* beta-Si3N4 (space group P63/m), O on N's site, on the N site with 3 Si neighbours at a mean 1.73 Å, net spin 0 μB at charge +1 and 1 μB at charge 0: r2SCAN (remark: one charge is never the lowest (negative U); one vibration describes it poorly; from an extrapolated curve; such values missed their lab check) Huang–Rhys S of the final charge state 0 after a vertical transition at the geometry of charge state +1 71
* GaInO4Zn (space group P2/m, No. 10), H_i–Va_O pair, cation-ordered structure, O site coordinated by 3 In + 1 Zn, average distance 2.12 Å, total magnetic moment 1 μB for q = +2 and 0 μB for q = +1, metastable configuration for q = +1: DD-r²SCAN (remark: one charge is never the lowest (negative U); the pair isn't bound at some charges; one vibration describes it poorly; such values missed their lab check) Huang–Rhys S of the final charge state +2 after a vertical transition at the geometry of charge state +1 60, ħω_eff, charge state q = +2, along the +2/+1 configuration coordinate 20 meV, Huang–Rhys S of the final charge state +1 after a vertical transition at the geometry of charge state +2 41, ħω_eff, charge state q = +1, along the +2/+1 configuration coordinate 18 meV, 0 K emission peak width (FWHM) for capture of a VBM hole by the +1 charge state 0.42 eV